First-principles data

| compound | space group | system | theory | remark | result |
|---|---|---|---|---|---|
| C | Fd-3m | Pt on C's site, charge -1, spin 3/2, about Td symmetry, nucleus: C with 4 C at 1.52 to 1.54 Å, 5.06 Å from the atom with the most spin, mean of 12 alike | r2SCAN on HSE06 geometries | in a test radical the isotropic part was over 25% off the all-electron value | isotropic ¹³C hyperfine coupling a 1.85 MHz; axial ¹³C hyperfine coupling b (A∥ = a + 2b) 0.39 MHz |
| 4H-silicon carbide | P63mc, hexagonal | Al_{Si}–B_{C} pair, 4H polytype, charge +1, spin 1/2, on the hexagonal site of Si and the quasi-cubic site of C, about Cs symmetry, nucleus: C with 4 Si at 1.89 to 1.91 Å, 2.85 Å from the atom with the most spin, mean of 2 alike | DD-PBE0 on HSE06 geometries | this charge is never the stable one; probably depends on the cell's size | isotropic ¹³C hyperfine coupling a 4.93 MHz; axial ¹³C hyperfine coupling b (A∥ = a + 2b) 3.82 MHz; net spin on the atom (in its Voronoi cell) 0.034 electrons |
| wurtzite AlN | P63mc | C on N's site next to Sc on Al's site, charge 0, spin 1/2, about C3v symmetry, nucleus: C with 3 Al at 1.94 to 1.95 Å and 1 Sc at 2.12 Å, part of the defect and with the most spin | PBEsol on HSE06 geometries | - | isotropic ¹³C hyperfine coupling a 39.9 MHz; axial ¹³C hyperfine coupling b (A∥ = a + 2b) 55.3 MHz; net spin on the atom (in its Voronoi cell) 0.616 electrons |
| monoclinic hafnia | - | C_{O}–Sn_{Hf} pair, charge -1, spin 1/2, on the O site with 4 Hf at a mean 2.20 Å, about C1 symmetry, nucleus: C with 1 Sn at 2.06 Å and 3 Hf at 2.24 to 2.31 Å, part of the defect and with the most spin | PBEsol on HSE06 geometries | this charge is never the stable one | isotropic ¹³C hyperfine coupling a 38.4 MHz; axial ¹³C hyperfine coupling b (A∥ = a + 2b) 56.4 MHz; net spin on the atom (in its Voronoi cell) 0.672 electrons |
| monoclinic gallium(III) oxide | - | Be_{Ga}–C_{O} pair, charge 0, spin 1/2, on the Ga site with 4 O at a mean 1.84 Å and the O site with 3 Ga at a mean 1.87 Å, about C1 symmetry, nucleus: C with 1 O at 1.47 Å and 2 Ga at 1.96 to 1.99 Å, part of the defect and with the most spin | DD-PBE0 on HSE06 geometries | this charge is never the stable one | isotropic ¹³C hyperfine coupling a 116 MHz; axial ¹³C hyperfine coupling b (A∥ = a + 2b) 70.8 MHz; net spin on the atom (in its Voronoi cell) 0.724 electrons |